First-principles data

Ta((CH3)3CN)(N(CH3)2) adsorbed on Si-terminated TaSi2(10-12) by rev-vdW-DF2 -> minimum bond length from adsorbed-species tantalum to surface silicon 2.57 Å, shortest bond from adsorbate Ta to surface Ta 3.13 Å, minimum bond length from adsorbed-species nitrogen to surface silicon 1.78 Å, minimum bond length from adsorbed-species nitrogen to surface tantalum 2.24 Å, C–C bond length in the adsorbate 1.53 Å, longest tantalum-nitrogen bond length in the adsorbate 2.20 Å